crystal; space group; system; functional; remark; principal ⁷³Ge hyperfine value (smallest in size) [MHz]; principal ⁷³Ge hyperfine value (middle in size) [MHz]; principal ⁷³Ge hyperfine value (largest in size) [MHz]
alpha-quartz silica; -; copper at an interstitial site neighboring a germanium substitutional on silicon (Cu_i–Ge_Si), charge +2, spin 1/2, about C1 symmetry, nucleus: Ge with 4 O at 1.68 to 1.81 Å, part of the defect, 2.84 Å from the atom with the most spin; HSE06; the isotropic part lacks core polarization; 1.81; 1.87; 2.05
zinc-blende Si0.5Ge0.5; F-43m; manganese at an interstitial site (Mn_i), an ordered alloy, charge +1, spin 2, about C3v symmetry, nucleus: Ge with 4 Si at 2.39 to 2.40 Å, 4.9 Å from the atom with the most spin, mean of 3 alike; HSE06; the isotropic part lacks core polarization; -1.28; -1.31; -2.06